First-principles data

* OsRu on a ZrO2 substrate: r²SCAN (remark: a learned potential made the glass) vacuum WF of the gate electrode with the dielectric removed 4.67 eV, unrelaxed W_sep 2.41 J/m2
* Zr3AlC2 MAX phase: r2SCAN+rVV10 DFT (r2SCAN+rVV10) work of adhesion to the ruthenium (0001) surface 5.11 J/m2
* Fm-3m Pt(110) on Pm-3m HoMg(110), fit 2: r2SCAN+rVV10 W_sep 5.00 J/m2, shortest interatomic distance across the interface 2.47 angstrom, interfacial contact potential 1.68 eV
* P42/mnm SnO2(110) on I4/mmm Na2HgO2(001), fit 2: r2SCAN+rVV10 with HSE06 band edges valence band offset ΔEv (positive if lower in the substrate) -1.98 eV, conduction band offset ΔEc (positive if lower in the substrate) -1.91 eV
* GdSi in contact with SiGe (110): r2SCAN with HSE06 band edges (remark: 4f levels left out) n-SBH 0.632 eV, p-SBH 0.402 eV
* Sc3W on a SiO2 substrate: r²SCAN (remark: a learned potential made the glass) effective work function 3.27 eV, vacuum WF of the gate electrode with the dielectric removed 3.00 eV, unrelaxed W_sep 3.89 J/m2
* vertical WTeSe/WS2 heterostructure of monolayers: HSE06 with r2SCAN's spin-orbit shift theoretical energy gap of the bottom layer 2.04 eV, theoretical energy gap of the top layer 1.49 eV
* lanthanum magnesium germanide (LaMg6Ge2) (No. 12): r²SCAN D_calc 3.52 g cm⁻³, energy above the convex hull of competing phases 111 meV atom⁻¹, cohesive energy (E_coh) 2.70 eV per atom, Fermi-level density of states 0.35 per eV per atom
* BaZr0.5Ti0.5O3/BaZrO3 on BaZrO3(001): a dielectric-dependent hybrid + spin-orbit coupling (remark: this method failed a lab check: barrier for electrons) conduction band offset ΔEc (positive if lower in the first layer) 0.885 eV
* P63/mmc Mg (0001) with a P6/mmm HfB2 (0001) overlayer: r2SCAN+rVV10 W_sep 4.20 J/m2, shortest interatomic distance across the interface 2.49 angstrom, interfacial contact potential 2.36 eV
* Fm-3m BaSe (100)/P63/mmc MoTe2 (0001): r2SCAN+rVV10 with HSE06 band edges valence band offset ΔEv (positive if lower in the substrate) -0.0930 eV, conduction band offset ΔEc (positive if lower in the substrate) 1.37 eV
* Ca in contact with GaP (100): r²SCAN areal energy density of the interface -2.74 J/m2
* Pnma Ca2GeO4 (010) with a Pm-3m LaAlO3 (110) overlayer: r2SCAN+rVV10 W_sep 1.72 J/m2, shortest interatomic distance across the interface 2.00 angstrom, interfacial dipole shift 1.60 eV
* P-3m1 CaMg2Sb2(0001) on P-3m1 CaMg2As2(10-11): r2SCAN+rVV10 W_sep 0.882 J/m2, shortest interatomic distance across the interface 2.52 angstrom, interfacial dipole shift 0.629 eV
* Pt(001) on Hf-ended SrHfO3(101) (orthorhombic perovskite structure): r2SCAN+rVV10 interface distance d_int 2.16 angstrom
* Fm-3m ScAs(100) on I4/mmm Ca4P2O(001): r2SCAN+rVV10 with HSE06 band edges (remark: this method failed a lab check: a barrier's change between two metals on one substrate) n-SBH 1.08 eV, p-SBH 0.960 eV